First-principles data

[GGA-PBEsol] AlIn3NP3 (Cm, no. 8), +3.6% shear, axes [001] and [010] (remark: without LO-TO splitting): highest zone-center phonon = 479 cm-1
[SevenNet-l3i5 (machine-learned potential)] KRb3Br4F4 (Amm2): formation energy = -1.88 eV/atom
[GGA-PBEsol] NbNi8 (I4/mmm) (remark: without LO-TO splitting): highest zone-center phonon = 286 cm-1
[GGA-PBEsol] BaCaO9Sr2Ta2 (P-3m1, no. 164): highest zone-centre vibration of the computed cell = 850.2 cm⁻¹
[optPBE-vdW] HgTe (P42/mnm): lowest optical phonon at the zone centre (negative if imaginary) = -26.16 cm⁻¹
[DFT-LDA] CsCuC2 (P4/mmm), on the lattice of RbCuC2: theoretical band gap = 1.21 eV
[r²SCAN] Si3Ge5 (R3m): density = 4.273 g/cm³, mean distance to the nearest neighbour = 2.402 Å, lattice constant a = 3.947 Å, lattice constant c = 38.66 Å, mean distance from the Si site to its 4 nearest neighbours = 2.395 Å
[HSE] zinc-blende beryllium selenide, +3% equibiaxial strain in (001): theoretical smallest direct gap = 4.912 eV [experiment: unstrained BeSe (zincblende, F-43m): smallest direct gap = 5.5 eV (direct gap at zone centre)]
[r²SCAN] Ge2La2Se (R-3m, no. 166), at 8 GPa: change in volume = -9.328 %
[DFT-LDA] CuMgPdSc (F-43m, no. 216): volume = 15.5 Å³/atom
[vdW-DF-cx] GeSe2 (P63mc): volume = 22.8 Å³/atom
[HSE] fluorite-type Ga2Pt (Fm-3m, no. 225), [001] axis strained uniaxially by +1%: lowest optical phonon at the zone centre (negative if imaginary) = 162.1 cm⁻¹
[MACE-MPA-0 (machine-learned potential)] GeO6Ti2 (P-31m, no. 162): bulk modulus = 210 GPa
[GGA-PBEsol] GaTi (Pnma, no. 62): volume = 15.3 Å³/atom
[r²SCAN] ordered GaP0.6Sb0.4 (R3m, no. 160) (remark: without LO-TO splitting): highest zone-center phonon = 364 cm-1
[r²SCAN] In2Te (Cmcm, no. 63), +2% (100) biaxial strain, out-of-plane dimension fixed (remark: without LO-TO splitting): highest zone-center phonon = 104 cm-1